crystal; symmetry; case; method; remark; result; measured
rutile-type SiO2; -; (101)-oriented surface, 9.0 Å thick film; DFT (PBEsol); -; surface energy γ 2.18 J/m²; SiO2 (phase not stated): mean surface energy 0.307 J/m² (silica)
SiC; P3m1; B_C center (site 4 of 5), substituted fraction x = 1/20; GFN1-xTB (tight binding); -; "calculated maximum gap around the Fermi energy 1.687 eV; calculated E_LUMO − E_HOMO 0.000 eV"; undoped SiC (phase not stated): band gap 3.23 eV (one of several polytypes)
PbSiCSn; Pmm2; 2D form, 3-layer-thick film; rev-vdW-DF2; -; cleavage energy E_cl 0.33 J/m²; -
NbWSSe3; P3m1; neutral W_i center, 24 atoms per supercell; PBE+D3(BJ); doubtful; density of states within about 0.4 eV of the Fermi energy 0.342 states/eV per atom; -
NiO; -; 2D form; DFT (PBEsol); -; "density of states within about 0.4 eV of the Fermi energy 0.960 states/eV per atom; spin polarisation in the vicinity of the Fermi level -50.96 %; highest spin moment of any atom 0.857 μ_B"; -
PbGeCSi; P3m1; (11-20)-oriented surface, 5.7 Å thick film; DFT (PBEsol); -; density of states within about 0.2 eV of the Fermi energy 0.391 states/eV per atom; -
SrCaH4; Pmn2_1; -; DFT (PBEsol); doubtful: it includes the strain energy of another functional's geometry; formation energy from the elements -0.60 eV atom⁻¹; -
CsI; Fm-3m; (110) surface, 10.8 Å film; DFT (LDA); -; electron affinity χ 1.98 eV; CsI (Pm-3m): electron affinity 0.1 eV
Sn2TeSe; -; sheet; HSE06@PBE; -; ionization potential (IP) 3.86 eV; -
ZnSiO3; R32; Cu_Zn center, substituted fraction x = 1/8; DFT (PBEsol); -; "a-axis lattice constant 4.911 angstrom; unit-cell parameter c 12.77 angstrom; average nearest-neighbor distance at the 3-coordinate dopant site 1.965 angstrom; atomic volume change ΔΩ/Ω_0 -0.220 %"; -
HfZrCN; P3m1; neutral C vacancy, 36-atom cell; DFT (PBEsol); -; density of states within about 0.4 eV of the Fermi energy 0.296 states/eV per atom; -
wurtzite ZnO; P6_3mc; N_O center, 12.5% N substitution; DFT (PBEsol); doubtful: the moment doesn't fit the electron count, so bands are partly filled on this k-mesh; "total spin moment per cell 0.636 μ_B; highest spin moment of any atom 0.224 μ_B"; -
HfZrO4; P21; -; HSE06@PBE; -; calculated smallest valence-to-conduction band gap at the same k-point 6.191 eV; -
Nb3Mo3N4; P4mm; -; SevenNet-0 (machine-learned potential); -; bulk modulus 242 GPa; -
InGaAsSb; P3m1; -; DFT (PBE); -; density of states within about 0.2 eV of the Fermi energy 0.110 states/eV per atom; -
Hf3Zr2N5; C2/m; Ti_Zr center, substituted fraction x = 1/6; DFT (r2SCAN); -; "a-axis lattice constant 5.543 angstrom; b lattice parameter 3.206 angstrom; unit-cell parameter c 13.21 angstrom; average nearest-neighbor distance at the 6-coordinate dopant site 2.232 angstrom; atomic volume change ΔΩ/Ω_0 -1.262 %"; -
VSn2S6; C2/m; 2D form, 1 layer thick; DFT (PBE); -; "density of states within about 0.2 eV of the Fermi energy 0.367 states/eV per atom; spin polarisation in the vicinity of the Fermi level 96.54 %; highest spin moment of any atom 0.985 μ_B"; -
CaBiS2F; P4/nmm; sheet, 1 layer; HSE03; -; calculated E_gap 1.07 eV; -
CdO; Fm-3m; (001)-oriented surface, 7.1 Å thick film; DFT (PBE); doubtful; work function 4.90 eV; -
In3P2Sb; I-4m2; (100)-oriented surface, 8.8 Å thick film; DFT (PBEsol); -; ionization potential (IP) 4.74 eV; -
FeS; -; Li_Fe center in a sheet, 5.56% Li substitution; DFT (r2SCAN); -; density of states within about 0.4 eV of the Fermi energy 0.483 states/eV per atom; -
PtCuSn2; P-3m1; (10-10)-oriented surface, 7.0 Å thick film; RPBE; -; work function 4.01 eV; -
HfZrTi2W8; P3m1; Nb_Ti center (next to 1 Hf, 3 Ti and 12 W), 25% Nb substitution; DFT (PBE); -; "a-axis lattice constant 5.379 angstrom; unit-cell parameter c 8.635 angstrom; average nearest-neighbor distance at the 16-coordinate dopant site 3.155 angstrom; atomic volume change ΔΩ/Ω_0 0.139 %"; -
Zn4Si3GeN8; P1; -; DFT (PBE); -; "G_VRH 83.90 GPa; E_Hill 215.2 GPa; maximum zone-centre phonon frequency ω_max of the modelled cell 866.3 cm^-1; mixing energy relative to ZnGeN2 and ZnSiN2 in the P21/c structure 3.641 meV atom⁻¹; Voigt-Reuss-Hill Poisson ratio ν_VRH 0.283; polycrystalline longitudinal elastic wave velocity v_l 7.581 km s⁻¹"; -
FeB-type TiSi; Pnma; (001) surface, 5.0 Å film; DFT (PBE); -; density of states within about 0.2 eV of the Fermi energy 1.255 states/eV per atom; -
ZrTaC2; R-3m; (10-10)-oriented surface, 3.7 Å thick film; DFT (PBEsol); -; "average nearest-neighbor distance 2.126 angstrom; film thickness t from the outermost nuclear positions 2.425 angstrom; shortest interatomic distance 2.056 angstrom"; -
wolframite-type InTaO4; -; (001)-oriented surface, 10.4 Å thick film; DFT (LDA); -; ionization potential (IP) 7.06 eV; -
SnGeO4; I4_1md; -; rigid-ion Morse (force field); -; V/N 10.7 Å³/atom; -
ScIn2GaN4; P3m1; neutral V_Sc center, 32 atoms per supercell; DFT (PBEsol); -; "mean outward relaxation of the nearest neighbours around the defect 0.209 angstrom; max. displacement of host atoms 0.220 angstrom"; -
In3GaSe4; -; 2D form; hybrid DFT (HSE06); doubtful; ionization potential (IP) 6.44 eV; -
Bi3V3N8; Pm; Si_Bi center (site 1 of 3), substituted fraction x = 1/6; DFT (LDA); -; substitution energy E_sub -1.92 eV; -
Mg2Zn4S3Te3; Cm; (010)-oriented surface, 12.4 Å thick film; DFT (PBEsol); -; surface energy γ 0.18 J/m²; -